Computed values

crystal & symmetry & theory & remark & result \\
\hline
Cd1 Cu2 Ge1 Se1 Te3 & Cm & r2SCAN+SOC & The undoped crystal's own electrons and holes change the coefficient by 10 μV/K or more up to 10¹⁹ per cm³ at 300 K, up to 10²⁰ at 600 K and up to 10²⁰ at 900 K, and the second set's often at heavier doping and lower temperature too. Those values, of which some even have their sign reversed, hang on the gap, and on giving electrons and holes the same relaxation time. r2SCAN usually makes a gap too narrow. HSE06 gives these bands a gap of 0.52 eV & undoped Seebeck coefficient (third, 300 K) -95 μV/K; undoped Seebeck coefficient (third, 600 K) -81 μV/K; undoped Seebeck coefficient (third, 900 K) -71 μV/K \\
Bi3 S3 Se1 & P2$_1$/m & r2SCAN+SOC & The undoped crystal's own electrons and holes change the coefficient by 10 μV/K or more up to 10²¹ per cm³ at 300 K, up to 10²¹ at 600 K and up to 10²¹ at 900 K, and the second set's often at heavier doping and lower temperature too. Those values, of which some even have their sign reversed, hang on the overlap, and on giving electrons and holes the same relaxation time. r2SCAN can close a real gap. HSE06 gives these bands no gap & undoped Seebeck coefficient (300 K) -3 μV/K; undoped Seebeck coefficient (600 K) -7 μV/K; undoped Seebeck coefficient (900 K) -12 μV/K \\